According to optB88-vdW//rev-vdW-DF2, the formation of Rh(CO)2* and CH2CHCH2* from Rh(CH2CHCH2)(CO)2* on the Al/Rh-terminated (110) facet of RhAl already carrying 15.8 Rh adatoms per nm² (surface cell area 1.01 nm²) (remark: the same calculation in rev-vdW-DF2 missed its lab check on clean surfaces' barriers; it may split as it lands; the saddle is mainly another motion than the bond's breaking) has a forward barrier E_a,fwd, referenced to the adsorbed reactant of 1.33 eV.
At the r²SCAN ΔSCF level, an Al atom (bonded to 3 O at 1.75 to 1.79 Å and 1 N at 1.76 Å; 2.4 Å into the amorphous Al2O3 from the electrode's outer plane) in a stack of TaN(001)/a-Al2O3/TaN(001) stack (remark: atoms' shifts narrowly missed their lab check; one small model of the interface; the stack has a lower, rebuilt form; the oxide's binding energies are probably too high) shows an Al 2p XPS peak position in binding energy (E_F = 0, calibrated to one measured peak) of 74.95 eV.
According to r2SCAN, cubic rocksalt (B1) AlN with magnesium and zirconium substituting 25% and 25% of the cations, respectively (zero stress, one Al24Mg12Zr12N48 special quasirandom structure (SQS)) (remark: the same calculation in r2SCAN+rVV10 missed its lab check) has an energy relative to the wurtzite-type (B4) structure of 162.7 meV per formula unit.
According to HSE06//r²SCAN+rVV10, initially bare Si0.5Ge0.5(100)-p(2×2) with buckled dimers after adsorption of 3.3 Cl per nm² (1.23 nm² surface cell) (remark: one random arrangement of the alloy; r2SCAN+rVV10 missed its lab check on level shifts) has a valence band edge of the top half of the slab, referenced to the vacuum level of -6.02 eV and a conduction band edge of the slab's upper half on the absolute (vacuum) scale of -5.12 eV.
At the r²SCAN on PBEsol geometries level, Mg randomly substituted for Si in nickel monosilicide (NiSi) (Pnma) (3.1 defects per 100 lattice sites, i.e. 6% of the Si sublattice) shows an approximate relative contribution of nickel to the PDOS at E_F of 82 %, an approximate relative contribution of silicon to the PDOS at E_F of 18 % and an approximate relative contribution of magnesium to the PDOS at E_F of 0.0 %.
According to r²SCAN ΔSCF on r²SCAN+rVV10 geometries, an N atom (in C2H6N; bonded to 2 C, and to 2 Pd of the surface) of the adsorbed product of the step Ti(NMe2)4 → Ti(NMe2)3* + NMe2* on uncovered (111) face of palladium (adsorbed at an areal density of 0.95/nm²) (remark: not checked against measurements; the product may have lower forms) has a N 1s BE shift vs. N bonded to 2 C and Ti in Ti(NMe2)4(g) (adsorbate-free surface WF added) of 0.30 eV, an initial-state part of the N 1s shift (relative to N bonded to 2 C and Ti in gaseous Ti(NMe2)4, after adding the adsorbate-free surface's work function) of 3.40 eV and a final-state (screening) part of the N 1s shift (relative to N bonded to 2 C and Ti in gaseous Ti(NMe2)4, after adding the adsorbate-free surface's work function) of -3.10 eV.
According to r2SCAN, S bound to the Si vacancy in pentatitanium trisilicide (Ti5Si3) (P63/mcm) (9 Ti and 2 Si around the sulfur atom) (remark: not checked against measurements) has an interstitial S–vacancy binding energy without zero-point correction (positive = attractive) of 1.80 eV and a binding energy E_b between the vacancy and the S interstitial (zero-point vibrations included, positive if binding is favourable) of 1.81 eV.
According to optB88-vdW on rev-vdW-DF2 geometries, an ordered monolayer of the amine C18H39N (R-NH2 → RNH2*, R = octadecyl) on bare tetragonal SrTiO3(001), SrO-ended (3.3 molecules/nm², 1 per cell) (remark: not checked against measurements) has an average reaction energy per adsorbate (uncoated surface and gas as reference, negative = favourable) of -2.84 eV.
According to PBEsol + Landauer transport, Ni at the Σ3 (111)[1-10] symmetric tilt grain boundary (coherent twin) in fcc Cu (substituting for Cu, 6.02 solute atoms per nm²) (remark: the same calculation in r2SCAN missed its lab check on pure metals' clean boundaries; the solute hardly binds there; the solute's site lies off the boundary plane; may not be converged) has a ΔRA relative to the clean boundary of 0.137 fΩ m², an ASR (area-specific resistance) of 0.164 fΩ m², a mean electron reflection probability of 15.4 % and an area-normalised Landauer conductance, G/A of 0.9424 ×10¹⁵ S/m².
At the RPBE//rev-vdW-DF2 level, CH3CH(CH3)OH(ads) → CH3CH(CH3)O(ads) + H(ads) on Rh(111) with 1.3 nm⁻² of preadsorbed hexafluoroacetylacetonate (1.57 nm² cell, hfac: hexafluoroacetylacetonate) (remark: the barrier may be too high, as the path starts above the reactants' lowest state) shows a forward barrier E_a,fwd, referenced to the adsorbed reactant of 1.21 eV.
At the r²SCAN on HSE06 geometries level, the vacancy-N pair (VO–NO) in magnesium oxide (MgO) (charge 0, spin 1/2, about C2v symmetry, nucleus: N with 6 Mg at 2.04 to 2.09 Å, part of the defect, 4.74 Å from the atom with the most spin) shows a ¹⁴N quadrupole coupling constant e²qQ/h of 0.93 MHz and a spin density integrated over the atom's Voronoi cell of 0.061 electrons.
At the r2SCAN level, substitutional F at the O site in low-density amorphous InGaZnO4 (ρ = 4.75 g/cm³) (first shell of the O site before the defect is introduced: Zn at 2.06 Å, In at 2.07 and 2.09 Å) (remark: a learned potential made the glass; not checked against measurements; one site in one model) shows a Fermi level, counted upwards from the conduction band minimum, at which the ion takes two electrons and parts into a neutral O vacancy and a distant ion (charge +1) of -0.05 eV.